According to r2SCAN meta-GGA, the lithium molybdenum telluride Li2MoTe3 in Cm, #8 (remark: the magnetic order is undecided) has a maximum local moment m_max of 1.28 μ_B, a magnetic polarization J of 0.02 T, a magnitude of the spin polarisation of the Fermi-level density of states of 31 % and a min(E_non-FM) − E_FM of -47 meV per magnetic atom.
At the r2SCAN meta-GGA level, the lithium strontium chromium selenide Li2SrCr2Se5 in P63/mmc, #194 (remark: the magnetic order is undecided) shows a maximum local moment m_max of 3.16 μ_B, a magnetic polarization J of 0.33 T, a magnitude of the spin polarisation of the Fermi-level density of states of 48 % and a min(E_non-FM) − E_FM of 0.0 meV per magnetic atom.
At the r2SCAN meta-GGA level, intermetallic TaVFe4 in F-43m, #216 shows a maximum local moment m_max of 2.23 μ_B, a magnetic polarization J of 0.85 T, a magnitude of the spin polarisation of the Fermi-level density of states of 36 % and a min(E_non-FM) − E_FM of -5 meV per magnetic atom.
At the r2SCAN meta-GGA level, Ru3O4 in P-1 shows a maximum local moment m_max of 0.77 μ_B, a magnetic polarization J of 0.01 T and a magnitude of the spin polarisation of the Fermi-level density of states of 5 %.
According to r2SCAN+U, Ni2O3 (nickelic oxide) in Fdd2, #43 has a maximum local moment m_max of 1.11 μ_B, a magnetic polarization J of 0.52 T, a magnitude of the spin polarisation of the Fermi-level density of states of 100 % and a min(E_non-FM) − E_FM of 8 meV per magnetic atom.
According to r2SCAN meta-GGA, the zinc iron sulfide Zn3Fe4S9 in P1, #1 has a maximum local moment m_max of 3.43 μ_B, a magnetic polarization J of 0.00 T and a min(E_non-FM) − E_FM of -552 meV per magnetic atom.
According to r2SCAN meta-GGA, the lutetium beryllium silicide Lu3Be2Si3 in Cmcm, #63 has a maximum local moment m_max of 0.14 μ_B, a magnetic polarization J of 0.08 T, a magnitude of the spin polarisation of the Fermi-level density of states of 18 % and a min(E_non-FM) − E_FM of 9 meV per magnetic atom.
At the r2SCAN meta-GGA level, intermetallic YFe3Al2 in P6/mmm, #191 (remark: the magnetic order is undecided) shows a maximum local moment m_max of 2.47 μ_B, a magnetic polarization J of 0.71 T, a magnitude of the spin polarisation of the Fermi-level density of states of 43 % and a min(E_non-FM) − E_FM of 2 meV per magnetic atom.
At the r2SCAN meta-GGA level, the vanadium manganese carbide V3Mn2C2 in I4/mmm, #139 shows a maximum local moment m_max of 2.61 μ_B, a magnetic polarization J of 0.59 T and a magnitude of the spin polarisation of the Fermi-level density of states of 26 %.
According to r2SCAN meta-GGA, intermetallic Co2Ni3In in P4mm, #99 has a maximum local moment m_max of 2.06 μ_B, a magnetic polarization J of 0.75 T, a magnitude of the spin polarisation of the Fermi-level density of states of 64 % and a min(E_non-FM) − E_FM of 6 meV per magnetic atom.
At the r2SCAN+rVV10 level, CoRu2S6 in Pnnm shows a maximum local moment m_max of 1.11 μ_B, a magnetic polarization J of 0.09 T, a magnitude of the spin polarisation of the Fermi-level density of states of 100 % and a min(E_non-FM) − E_FM of 26 meV per magnetic atom.
At the r2SCAN meta-GGA level, intermetallic TiMo4Co3 in R-3m, #166 shows a maximum local moment m_max of 1.74 μ_B, a magnetic polarization J of 0.65 T, a magnitude of the spin polarisation of the Fermi-level density of states of 36 % and a min(E_non-FM) − E_FM of 56 meV per magnetic atom.
According to r2SCAN meta-GGA, Mn2Ni3Si3 in Pbam has a maximum local moment m_max of 2.93 μ_B, a magnetic polarization J of 0.00 T, a magnitude of the spin polarisation of the Fermi-level density of states of 0.00 % and a min(E_non-FM) − E_FM of -8 meV per magnetic atom.
According to r2SCAN meta-GGA, the zirconium manganese silicide Zr2Mn3Si in P63/mmc, #194 (remark: the magnetic order is undecided) has a maximum local moment m_max of 3.25 μ_B, a magnetic polarization J of 0.00 T, a magnitude of the spin polarisation of the Fermi-level density of states of 0.00 % and a min(E_non-FM) − E_FM of -46 meV per magnetic atom.
At the r2SCAN meta-GGA level, intermetallic FePdPt6 in Fm-3m, #225 shows a maximum local moment m_max of 3.59 μ_B, a magnetic polarization J of 0.57 T, a magnitude of the spin polarisation of the Fermi-level density of states of 31 % and a min(E_non-FM) − E_FM of 60 meV per magnetic atom.
According to r2SCAN meta-GGA, intermetallic Ca3MgFe4Sn12 in P42/mmc, #131 has a maximum local moment m_max of 2.40 μ_B, a magnetic polarization J of 0.00 T, a magnitude of the spin polarisation of the Fermi-level density of states of 0.00 % and a min(E_non-FM) − E_FM of -15 meV per magnetic atom.
At the r2SCAN meta-GGA level, the cesium potassium chromium hydride Cs2KCr3H12 in Pmna, #53 (remark: the magnetic order is undecided) shows a maximum local moment m_max of 2.15 μ_B, a magnetic polarization J of 0.14 T and a min(E_non-FM) − E_FM of -85 meV per magnetic atom.
According to r2SCAN+rVV10, intermetallic Ni2Bi in Pmma, #51 (remark: the magnetic order is undecided) has a maximum local moment m_max of 0.86 μ_B, a magnetic polarization J of 0.27 T, a magnitude of the spin polarisation of the Fermi-level density of states of 64 % and a min(E_non-FM) − E_FM of 0.0 meV per magnetic atom.
According to r2SCAN meta-GGA, intermetallic TiBe6 in I4/mmm, #139 has a maximum local moment m_max of 0.44 μ_B, a magnetic polarization J of 0.12 T, a magnitude of the spin polarisation of the Fermi-level density of states of 10 % and a min(E_non-FM) − E_FM of 14 meV per magnetic atom.
According to HSE06 hybrid DFT, the magnesium iron technetium oxide Mg2Fe2Tc2O9 in P-3c1, #165 has a maximum local moment m_max of 3.93 μ_B and a magnetic polarization J of 0.00 T.
At the HSE06 hybrid DFT level, the sodium manganese aluminum oxide NaMn3AlO8 in P-1, #2 shows a maximum local moment m_max of 2.57 μ_B, a magnetic polarization J of 0.00 T and a min(E_non-FM) − E_FM of -15 meV per magnetic atom.
At the r2SCAN+U level, the vanadium oxide V4O5 in I4/m, #87 shows a maximum local moment m_max of 1.78 μ_B, a magnetic polarization J of 0.00 T and a min(E_non-FM) − E_FM of -214 meV per magnetic atom.
According to r2SCAN+rVV10, the cobalt zinc antimonide Co2Zn3Sb4 in P21, #4 has a maximum local moment m_max of 0.95 μ_B, a magnetic polarization J of 0.00 T and a magnitude of the spin polarisation of the Fermi-level density of states of 0.00 %.
According to r2SCAN meta-GGA, the titanium chromium germanide TiCrGe in Pnma, #62 has a maximum local moment m_max of 2.64 μ_B, a magnetic polarization J of 0.00 T, a magnitude of the spin polarisation of the Fermi-level density of states of 0.00 % and a min(E_non-FM) − E_FM of -264.5 meV per magnetic atom.
At the r2SCAN meta-GGA level, intermetallic NaFePd2 in P4/mmm, #123 shows a maximum local moment m_max of 3.44 μ_B, a magnetic polarization J of 0.00 T, a magnitude of the spin polarisation of the Fermi-level density of states of 0.00 % and a min(E_non-FM) − E_FM of -29 meV per magnetic atom.
At the r2SCAN meta-GGA level, the lithium titanium selenide Li2Ti5Se8 in Cm, #8 shows a maximum local moment m_max of 1.10 μ_B, a magnetic polarization J of 0.01 T and a magnitude of the spin polarisation of the Fermi-level density of states of 40 %.
At the r2SCAN+U level, the nickel gallium fluoride NiGaF5 in C2221, #20 shows a maximum local moment m_max of 1.75 μ_B, a magnetic polarization J of 0.00 T and a min(E_non-FM) − E_FM of -8 meV per magnetic atom.
According to DFT (PBEsol), the nickel palladium telluride Ni3Pd13Te2 in C2/m, #12 (remark: the magnetic order is undecided) has a maximum local moment m_max of 0.83 μ_B, a magnetic polarization J of 0.00 T, a magnitude of the spin polarisation of the Fermi-level density of states of 0.00 % and a min(E_non-FM) − E_FM of -1 meV per magnetic atom.
According to r2SCAN+rVV10, the magnesium manganese rhodium phosphide MgMn2Rh2P4 in P21/m, #11 has a maximum local moment m_max of 2.74 μ_B, a magnetic polarization J of 0.00 T, a magnitude of the spin polarisation of the Fermi-level density of states of 0.00 % and a min(E_non-FM) − E_FM of -50.5 meV per magnetic atom.
According to r2SCAN meta-GGA, the titanium niobium antimonide Ti3Nb2Sb in P-3m1, #164 (remark: the magnetic order is undecided) has a maximum local moment m_max of 1.07 μ_B, a magnetic polarization J of 0.00 T and a magnitude of the spin polarisation of the Fermi-level density of states of 0.00 %.
At the r2SCAN meta-GGA level, the barium copper cobalt nitride Ba2CuCoN2 in P21/c, #14 shows a maximum local moment m_max of 1.55 μ_B, a magnetic polarization J of 0.00 T and a min(E_non-FM) − E_FM of -2 meV per magnetic atom.
According to r2SCAN+U, the lithium manganese oxide Li5Mn2O8 in Pm, #6 has a maximum local moment m_max of 1.34 μ_B, a magnetic polarization J of 0.21 T, a magnitude of the spin polarisation of the Fermi-level density of states of 100 % and a min(E_non-FM) − E_FM of 8.6 meV per magnetic atom.